Computed values

Crystal; System; Theory; Remark; Length of the hop over the barrier [Å]; Largest net move of an atom of the glass in the hop over the barrier [Å]; Barrier of that single hop from its shallower side (at coarser settings) [eV]; Barrier of that single hop from its deeper side (at coarser settings) [eV]
BPSG oxide with atomic ratios B/Si = 3/14 and P/Si = 2/14 (simulation cell Si28B6P4O75); one triplet O2 molecule, at one cell's bottleneck, in a ring of 5 Si, 3 B, 2 P and 10 O atoms, centred 2.05 Å from the nearest atom of the undisturbed glass, closest contact O to B 2.48 Å; r2SCAN+rVV10; "the glass is a bond-switching model; the search can miss sites where the gas takes an electron or reacts"; 4.2; 0.6; 0.34; 0.69
amorphous-phase GeO2; one H2 molecule, at one cell's bottleneck, in a ring of 9 Ge and 9 O atoms, centred 2.29 Å from the nearest atom of the undisturbed glass, closest contact H to O 2.42 Å; r2SCAN+rVV10; "a learned potential made the glass; the top is approximate, as no saddle converged"; 6.4; 0.4; 0.24; 0.32
amorphous-phase In2O3; one He atom, at one cell's bottleneck, in a ring of 3 In and 3 O atoms, centred 1.84 Å from the nearest atom of the undisturbed glass, closest contact He to O 1.99 Å; r2SCAN+rVV10; "a learned potential made the glass; bonds of the glass change"; 3.7; 0.2; 1.09; 1.43
amorphous HfAl2O5; one triplet O2 molecule, at one cell's bottleneck, in a ring of 4 Al, 1 Hf and 5 O atoms, centred 1.74 Å from the nearest atom of the undisturbed glass, closest contact O to O 2.27 Å; r2SCAN+rVV10; "a learned potential made the glass; the search can miss sites where the gas takes an electron or reacts; for the intact gas, which may also react with the glass"; 1.2; 0.4; 0.15; 0.17
amorphous TiSi2O6; one N2 molecule, at one cell's bottleneck, in a ring of 3 Ti, 3 Si and 6 O atoms, centred 2.08 Å from the nearest atom of the undisturbed glass, closest contact N to O 2.59 Å; r2SCAN+rVV10; a learned potential made the glass; 6.5; 0.2; 1.11; 1.42
amorphous-phase Zr2Al2O7; one Ne atom, at one cell's bottleneck, in a ring of 3 Al, 2 Zr and 5 O atoms, centred 1.2 Å from the nearest atom of the undisturbed glass, closest contact Ne to O 2.11 Å; r2SCAN+rVV10; "a learned potential made the glass; bonds of the glass change; counted from a lower form of the glass"; 4.0; 0.2; 2.07; 2.58
amorphous-phase Sc2O3; one Ne atom, at one cell's bottleneck, centred 2.14 Å from the nearest atom of the undisturbed glass, closest contact Ne to Sc 2.31 Å; r2SCAN+rVV10; "a learned potential made the glass; bonds of the glass change; the gas only turns or shifts at the saddle"; 0.3; 2.2; 0.59; 1.56
amorphous-phase Na2Si2O5; one Ar atom, at one cell's bottleneck, in a ring of 3 Na, 3 Si and 6 O atoms, centred 1.04 Å from the nearest atom of the undisturbed glass, closest contact Ar to Na 2.58 Å; r2SCAN+rVV10; "a learned potential made the glass; bonds of the glass change"; 6.2; 1.4; 0.68; 1.68